- alpha-aluminium oxide (R-3c), Ge–La defect pair (GeAl–LaAl), charge 0, spin 1/2, about C1 symmetry, nucleus: La with 9 O at 2.14 to 2.88 Å, part of the defect, 3.31 Å from the atom with the most spin: DD-PBE0 on HSE06 geometries (remark: this charge is never the stable one) net unpaired spin inside the atomic Voronoi polyhedron 0.000 electrons
- monoclinic hafnium dioxide (P21/c), Al–Ta defect pair (AlHf–TaHf), charge -1, spin 1/2, about C1 symmetry, nucleus: Hf with 7 O at 2.04 to 2.27 Å, 3.45 Å from the atom with the most spin: DFT-HSE06 net unpaired spin inside the atomic Voronoi polyhedron 0.006 electrons, d contribution to the site's PAW-sphere spin magnetisation 0.006 electrons